Task: estimate the PET-MAD-S 1.6 (machine-learned potential) result for Sb₃B₅As₈ (#6).
Answer: formation energy 0.22 eV per atom